DFT results

When Be on Zr's site in monoclinic ZrO2 in P21/c (charge -1, spin 1/2, about C1 symmetry, nucleus: O with 3 Zr at 2.06 to 2.12 Å, 2.86 Å from the atom with the most spin) is calculated with PBEsol on HSE06 geometries (remark: this charge is never the stable one), the isotropic ¹⁷O hyperfine constant A_iso is -3.91 MHz, the axial component of the ¹⁷O hyperfine tensor, (A∥ − A_iso)/2 is -3.79 MHz, the e²qQ/h for ¹⁷O is -0.79 MHz and the integrated spin magnetization in the atom's Voronoi volume is 0.022 electrons.
When the zirconium-tungsten pair (Zr_Hf–W_Hf) in monoclinic HfO2 in No. 14 (charge 0, spin 1, about C1 symmetry, nucleus: O with 1 W at 2.13 Å and 3 Hf at 2.14 to 2.25 Å, 2.13 Å from the atom with the most spin) is calculated with r2SCAN on HSE06 geometries (remark: in a test radical the isotropic part was over 25% off the all-electron value), the isotropic ¹⁷O hyperfine constant A_iso is -3.51 MHz and the axial component of the ¹⁷O hyperfine tensor, (A∥ − A_iso)/2 is -2.56 MHz.
We ran HSE06 on the calcium-calcium pair (Ca_Al–Ca_Al) in corundum (Al2O3) (charge -1, spin 1/2, about C1 symmetry, nucleus: O with 2 Al at 1.85 to 1.92 Å and 2 Ca at 2.12 to 2.22 Å, with the most spin) and found that its isotropic ¹⁷O hyperfine constant A_iso is -68.3 MHz, its axial component of the ¹⁷O hyperfine tensor, (A∥ − A_iso)/2 is -82.2 MHz, its e²qQ/h for ¹⁷O is -8.73 MHz, its η is 0.66, its integrated spin magnetization in the atom's Voronoi volume is 0.504 electrons and its l = 0 projected spin population in the atom's PAW sphere is 0.012 electrons.
We ran HSE06 on the silicon-phosphorus pair (Si_Hf–P_Si) in HfSiO4 in No. 141 (charge 0, spin 1/2, about C1 symmetry, nucleus: O with 1 Si at 1.59 Å and 1 Hf at 2.09 Å, 2.69 Å from the atom with the most spin) and found that its isotropic ¹⁷O hyperfine constant A_iso is -55.1 MHz, its axial component of the ¹⁷O hyperfine tensor, (A∥ − A_iso)/2 is -4.99 MHz, its e²qQ/h for ¹⁷O is -2.63 MHz, its η is 0.32, its integrated spin magnetization in the atom's Voronoi volume is 0.049 electrons and its l = 0 projected spin population in the atom's PAW sphere is 0.006 electrons.
We ran r2SCAN on HSE06 geometries on osmium on the titanium site in rutile TiO2 in No. 136 (charge +3, spin 1/2, about D2h symmetry, nucleus: O with 3 Ti at 1.93 to 2.00 Å, 3.5 Å from the atom with the most spin, mean of 4 alike) (remark: in a test radical the isotropic part was over 25% off the all-electron value) and found that its isotropic ¹⁷O hyperfine constant A_iso is -0.18 MHz and its axial component of the ¹⁷O hyperfine tensor, (A∥ − A_iso)/2 is -0.75 MHz.
When the zinc-iron pair (Zn_Ga–Fe_Ga) in monoclinic Ga2O3 (charge +1, spin 3/2, on the Ga site with 4 O at a mean 1.84 Å and the Ga site with 6 O at a mean 2.00 Å, about C1 symmetry, nucleus: O with 1 Fe at 1.86 Å and 2 Ga at 1.89 Å, 1.86 Å from the atom with the most spin) is calculated with r2SCAN on HSE06 geometries (remark: the ground state is unsure; in a test radical the isotropic part was over 25% off the all-electron value), the isotropic ¹⁷O hyperfine constant A_iso is -7.25 MHz and the axial component of the ¹⁷O hyperfine tensor, (A∥ − A_iso)/2 is -4.92 MHz.
We ran PBEsol on HSE06 geometries on the hydrogen-fluorine pair (H_i–F_O) in zircon-type ZrSiO4 (charge -1, spin 1/2, about C1 symmetry, nucleus: O with 1 Si at 1.61 Å and 2 Zr at 2.20 to 2.23 Å, 2.23 Å from the atom with the most spin) and found that its isotropic ¹⁷O hyperfine constant A_iso is 3.76 MHz, its axial component of the ¹⁷O hyperfine tensor, (A∥ − A_iso)/2 is -0.78 MHz and its integrated spin magnetization in the atom's Voronoi volume is 0.025 electrons.
We ran HSE06 on the titanium-fluorine pair (Ti_Hf–F_O) in ordered Hf0.5Zr0.5O2 in No. 7 (polar orthorhombic phase, Hf and Zr in alternate (001) planes, charge +2, spin 1/2, on the O site with 1 Hf and 2 Zr at a mean 2.11 Å, about C1 symmetry, nucleus: O with 1 Ti at 1.88 Å, 1 Zr at 2.28 Å and 1 Hf at 2.53 Å, 2.22 Å from the atom with the most spin) and found that its isotropic ¹⁷O hyperfine constant A_iso is -51.7 MHz, its axial component of the ¹⁷O hyperfine tensor, (A∥ − A_iso)/2 is -63.6 MHz, its e²qQ/h for ¹⁷O is -5.62 MHz, its η is 0.53, its integrated spin magnetization in the atom's Voronoi volume is 0.400 electrons and its l = 0 projected spin population in the atom's PAW sphere is 0.009 electrons.
We ran PBEsol on HSE06 geometries on Ti on Mg's site in MgO in Fm-3m (charge 0, spin 1, about C2h symmetry, nucleus: O with 5 Mg at 2.07 to 2.12 Å and 1 Ti at 2.14 Å, 2.14 Å from the atom with the most spin, mean of 4 alike) and found that its isotropic ¹⁷O hyperfine constant A_iso is 1.62 MHz, its axial component of the ¹⁷O hyperfine tensor, (A∥ − A_iso)/2 is -2.10 MHz, its e²qQ/h for ¹⁷O is 0.64 MHz and its integrated spin magnetization in the atom's Voronoi volume is 0.036 electrons.
When the hafnium-fluorine pair (Hf_Si–F_O) in alpha-quartz SiO2 (charge 0, spin 1/2, about C1 symmetry, nucleus: O with 1 Si at 1.60 Å and 1 Hf at 1.91 Å, 4.58 Å from the atom with the most spin) is calculated with HSE06 (remark: this charge is never the stable one), the isotropic ¹⁷O hyperfine constant A_iso is -16.2 MHz, the axial component of the ¹⁷O hyperfine tensor, (A∥ − A_iso)/2 is -3.17 MHz, the e²qQ/h for ¹⁷O is -2.97 MHz, the η is 0.13, the integrated spin magnetization in the atom's Voronoi volume is 0.018 electrons and the l = 0 projected spin population in the atom's PAW sphere is 0.002 electrons.
We ran DD-PBE0 on HSE06 geometries on Ga on Ge's site next to Ga on Ge's site in rutile GeO2 in P42/mnm (charge 0, spin 1, about Cs symmetry, nucleus: O with 1 Ge at 1.93 Å and 2 Ga at 2.04 to 2.06 Å, with the most spin) and found that its isotropic ¹⁷O hyperfine constant A_iso is -26.7 MHz, its axial component of the ¹⁷O hyperfine tensor, (A∥ − A_iso)/2 is -65.0 MHz, its e²qQ/h for ¹⁷O is -12.7 MHz and its integrated spin magnetization in the atom's Voronoi volume is 0.859 electrons.
When the vacancy-germanium pair (v_O–Ge_Y) in C-type Y2O3 (charge -2, spin 1/2, on the Y site with 6 O at a mean 2.28 Å, about C1 symmetry, nucleus: O with 1 Ge at 1.93 Å and 3 Y at 2.23 to 2.34 Å, 1.93 Å from the atom with the most spin) is calculated with PBEsol on HSE06 geometries, the isotropic ¹⁷O hyperfine constant A_iso is -4.83 MHz, the axial component of the ¹⁷O hyperfine tensor, (A∥ − A_iso)/2 is -8.15 MHz, the e²qQ/h for ¹⁷O is -4.63 MHz and the integrated spin magnetization in the atom's Voronoi volume is 0.058 electrons.